amorphous In-Ga oxide (In:Ga = 1:2), O atom (bonded to 1 In and 2 Ga; to 2 In and 1 Ga without the defect; 1.54 Å from the defect) at an O vacancy (charge +2; the missing O was bonded to 3 Ga; nearest metals Ga at 2.1 Å, Ga at 2.4 Å, Ga at 2.5 Å, In at 3.2 Å and Ga at 3.3 Å)
functional: r2SCAN
remark: not checked against measurements; a learned potential made the glass; without the cell's charged background, about 0.2 eV higher per unit of positive charge; with the core hole its sign may differ
initial-state O 1s binding-energy shift (relative to its element's mean in the defect-free film): 0.26 eV
initial-state O 1s binding-energy shift (relative to the same atom without the defect): 0.54 eV

Cu [Fm-3m], ordered alloy with Os on 1 of 16 Cu sites, neutral Cu15Os cell of symmetry Im-3m
functional: RPBE
mean lattice constant a (of the host's cell): 3.689 Å

•Ge≡Ge3 defect near the SiO2/Ge(001) interface, 0.7 Å into the Ge from interface 1, total charge 0, reaction: Ge• + NH3 → Ge-NH2 + H
functional: r2SCAN
remark: one path at one site in one model; the released atom ends up bonded, not free; the bonds that change differ from those named; the end differs between HSE06 and r2SCAN; not checked against measurements
energy of the final state relative to the neutral dangling bond alone and NH3 in the gas: 0.72 eV

Ta4N5 [I4/m], interstitial Ti
functional: optB86b-vdW on r2SCAN geometries
remark: not checked against measurements
solution energy (against bulk Ti): -1.37 eV

otherwise adsorbate-free GaAs(110) slab with an applied in-plane strain of +1.5%, reaction CH3* + H* → CH4(g) (recombinative desorption) at two bonded surface atoms (Ga-CH3 and As-H), 1.39 nm² slab cell
functional: transition-state theory on HSE06-D3(BJ)//r2SCAN+rVV10
remark: r2SCAN+rVV10 missed its lab check on barriers; a higher saddle may lie on the way
log10 of the rate constant of crossing the barrier in s⁻¹ (400 °C): 1.2
log10 of the rate constant of crossing the barrier in s⁻¹ (550 °C): 3.3
log10 of the rate constant of crossing the barrier in s⁻¹ (700 °C): 4.9

Si(001)-2×1 without spectator adsorbates, band of the Si-Br stretch of Br bonded to Si (mixed with the motion of the slab's own bonds; one mode per cell) at the reacting site before the step Br* + H* → HBr(g) (at the two atoms of one dimer (Si-Br and Si-H)), lateral cell size 2.4 nm²
functional: PBEsol
harmonic wavenumber: 424 cm-1

rupture of the silicon–oxygen bond of the low-k organosilicate model compound Si(CH3)(OH)2-OSiH3 by the F⁻ anion in an aqueous medium, 1 extra explicit H2O, 1 M etchant, associative mechanism
functional: ωB97M-V/SMD//B3LYP-D4
remark: this method missed its lab check; with so few waters the barrier may be far off
gas-phase electronic part of the Gibbs energy barrier at 25 °C: 5.2 kJ/mol
continuum solvation part of the Gibbs energy barrier at 25 °C: 34.7 kJ/mol
zero-point part of the Gibbs energy barrier at 25 °C: -1.6 kJ/mol
thermal enthalpy part of the Gibbs energy barrier at 25 °C: -0.2 kJ/mol
entropic (-TΔS) part of the Gibbs energy barrier at 25 °C: 1.4 kJ/mol

reaction Rh(CH3)(PF3)2* + H* → Rh(PF3)2* + CH4* on the Rh(100) surface
functional: harmonic transition-state theory on rev-vdW-DF2
remark: this method missed its lab check on barriers; a ligand is bound by another atom than usual; the barrier may be far too high, as the path may not begin at the reactant's lowest pose
log10 of the backward rate constant in s⁻¹ (300 °C, per site at unit coverages): 5.5

monoclinic HfO2 [P21/c], Lu on Hf's site, charge +1, spin 1, about C1 symmetry, nucleus: Hf with 7 O at 2.04 to 2.23 Å, 2.14 Å from the atom with the most spin
functional: DD-PBE0 on HSE06 geometries
remark: a lower, rearranged state exists; the isotropic part lacks core polarization
isotropic ¹⁷⁷Hf hyperfine coupling a: -9.42 MHz
axial ¹⁷⁷Hf hyperfine coupling b (A∥ = a + 2b): -0.38 MHz

interstitial oxygen in amorphous InGaZnO4 quenched at 3 K/ps, at a site where it rests at charge 0 as a peroxide ion, with O bonded to Ga at 2.01 Å, In at 2.19 Å, In at 2.30 Å, and O bonded to Zn at 1.96 Å, In at 2.42 Å
functional: r2SCAN
remark: a learned potential made the glass; not checked against measurements, and a related check on crystals missed; one site in one model
transition level above valence band (0/-2): 0.76 eV

Sb substitution for Si at the Si-terminated NiSi2(111) ∥ O-terminated α-quartz SiO2(0001) CSL interface, solute on an Si site 2.2 Å from the interface, one per 0.88 nm², 7:4 cell match, 19.1° rotation, SiO2 strain 2.4% and 2.4%
functional: r2SCAN
remark: not checked against measurements; an idealized interface, with no sites tried inside the SiO2; the partner has distorted
segregation energy from a substitutional site in bulk NiSi2 (negative if bound): -1.63 eV

TS for Al-O bond rupture in AlCl2(H2O)-OAl(OH)2(H2O) (cluster model of Al2O3) by aqueous OH⁻, 3 further explicit waters, etchant at 1 mol/L, hydrolysis; at this point: Al-O breaks
functional: B3LYP-D4/C-PCM
Al-O distance (bond to the leaving group): 2.649 Å
magnitude of the imaginary frequency: 102 cm-1

gaseous Ru(allyl)I(CO)3, name: (allyl)tricarbonyliodoruthenium
functional: G0W0@ωB97X-D3(BJ)//ωB97X-D3(BJ)
remark: not checked against measurements
binding energy of occupied level 7 (counted from the highest, with levels of like energy grouped): 14.0 eV
binding energy of occupied level 8 (counted from the highest, with levels of like energy grouped): 15.3 eV
binding energy of occupied level 9 (counted from the highest, with levels of like energy grouped): 16.2 eV
binding energy of occupied level 10 (counted from the highest, with levels of like energy grouped): 16.3 eV
binding energy of occupied level 11 (counted from the highest, with levels of like energy grouped): 16.6 eV
binding energy of occupied level 12 (counted from the highest, with levels of like energy grouped): 17.1 eV

adsorption of C2H4 on fluorinated anatase TiO2(101) bearing 5.2 terminal and 5.2 bridging F per nm², 0.86 intact molecules per nm²
functional: HSE06-D3//r2SCAN+rVV10
remark: not checked against measurements
adsorption energy (negative if bound): -0.27 eV

F on O's site in amorphous In-Zn oxide (In:Zn = 1:1), at an O site originally bonded to In at 2.10 Å, In at 2.14 Å, In at 2.17 Å, In at 2.18 Å
functional: HISS
remark: a learned potential made the glass; not checked against measurements; one site in one model
Fermi level, counted upwards from the conduction band minimum, at which the ion takes two electrons and parts into a neutral O vacancy and a distant ion (charge +1): 0.36 eV

SiH3CH3 adsorbed on Si-terminated NbSi2(10-12) precovered with 7.8 CH3O per nm², 1.53 nm² cell
functional: r2SCAN+rVV10//rev-vdW-DF2
remark: a rough estimate, and no saddle; the path's top lies elsewhere
energy to press the molecule through the layer, relative to the gas: 0.42 eV

m-HfO2(010) between Pt(111) electrodes, O atom (bonded to 3 Hf at 2.02 to 2.22 Å; 2.6 Å from the defect's centre; 3.7 Å into the monoclinic HfO2(010) from the electrode's outer plane) at interstitial O (1.9 Å into the monoclinic HfO2(010) from the electrode's outer plane) in a stack
functional: PBEsol ΔSCF on r2SCAN geometries
remark: atoms' shifts narrowly missed their lab check; one small model of the interface; the shift's zero is unsure by a few tenths of an eV
core-level O 1s binding-energy shift (relative to the mean line 3 to 5.5 Å from the metal in the monoclinic HfO2(010) without the defect): -0.54 eV
initial-state part of the O 1s shift (relative to the mean line 3 to 5.5 Å from the metal in the monoclinic HfO2(010) without the defect): -0.48 eV
final-state (screening) part of the O 1s shift (relative to the mean line 3 to 5.5 Å from the metal in the monoclinic HfO2(010) without the defect): -0.06 eV

substitutional Sn on Ti sites at the (131) twin boundary of C54-TiSi2, area per solute 0.73 nm², axis convention a < b < c
functional: RPBE
remark: not checked against measurements; may depend strongly on the coverage
Rice-Wang change in the work of separation per solute atom (negative if embrittling) (solute left where the cleavage finds it): -1.60 eV

single zirconium atom on the (100) face of nickel
functional: RPBE
remark: the adatom is metastable, as it's lower once it enters or rearranges the surface
distance to the nearest Ni atom (at its lowest site): 2.43 Å
height above the clean surface's outermost atom (at its lowest site): 1.66 Å
Bader charge (at its lowest site): 1.14 e
magnitude of its Hirshfeld spin moment (at its lowest site): 0.31 μB

a-Al2O3/a-InGa3Zn2O8 stack, model's 2 O atoms bonded to two Al, one Ga and one Zn in the amorphous Al2O3 in a stack
functional: PBEsol on HSE06 geometries
remark: atoms' shifts narrowly missed their lab check; one small model of the interface
mean initial-state O 1s binding-energy shift (relative to the mean line inside the amorphous Al2O3): 0.87 eV
lowest initial-state O 1s binding-energy shift (relative to the mean line inside the amorphous Al2O3): 0.73 eV
highest initial-state O 1s binding-energy shift (relative to the mean line inside the amorphous Al2O3): 1.01 eV

Cl_S-doped HfS2 (P-3m1) at 2.08% site fraction, 6.2×10²⁰ Cl/cm³, periodically doped bulk layered solid, neutral dopants, cell held at the pristine r2SCAN+rVV10 size and shape, no spin-orbit interaction
functional: r2SCAN on r2SCAN+rVV10 geometries
remark: not checked against measurements
dopant scattering potential for electrons (rms matrix element times cell volume, between states 1.00 Å⁻¹ apart and 0.00 eV from the band edge): 25 eV Å³

reaction Mo(CH2CHCH2)Cp(CO)2* → Mo(CH2CHCH2)Cp(CO)* + CO* on Mo(111)
functional: harmonic transition-state theory on rev-vdW-DF2
remark: this method missed its lab check on barriers
log10 of the forward rate constant in s⁻¹ (200 °C): 8.6
log10 of the forward rate constant in s⁻¹ (300 °C): 9.5
log10 of the forward rate constant in s⁻¹ (400 °C): 10.1
log10 of the reaction probability per collision from the gas (300 °C): 0.0

amorphous SiO2 with 4.1 OH per nm², band of the antisymmetric deformation of CH3 bonded to N (3 modes per cell) at the reacting site before the step O-H* + (O)2Hf(C5H5)(NMe2)* → (O)3Hf(C5H5)* + HNMe2 (earlier: HfCp(NMe2)3 binds at O-H and loses NMe2 as HNMe2, then the grafted group loses NMe2 as HNMe2 to another O-H), 1.5 nm² cell
functional: r2SCAN+rVV10
remark: such values missed their lab check in r2SCAN+rVV10; one small patch, and a learned potential made the glass
harmonic wavenumber of the band's lowest mode: 1473 cm-1
harmonic wavenumber of the band's highest mode: 1501 cm-1
harmonic wavenumber (as seen by a field normal to the surface): 1473 cm-1
harmonic wavenumber (as seen by a field parallel to the surface): 1492 cm-1

alpha-beryllium oxide, point defect La_Be, defects of charge +1 at 1×10²⁰ cm⁻³, no scattering by free electrons or holes, mean over crystal directions
functional: HSE06 (partly with r2SCAN force constants) + T-matrix and Boltzmann transport
remark: the same calculation in r2SCAN missed its lab check on dopants that give free carriers; the defect's scattering is probably a little low
lattice thermal conductivity at 300 K (free paths limited by boundaries to 20 nm): 39.8 W/(m K)
lattice thermal conductivity at 300 K (free paths limited by boundaries to 100 nm): 76.5 W/(m K)
lattice thermal conductivity at 300 K (free paths limited by boundaries to 1000 nm): 104 W/(m K)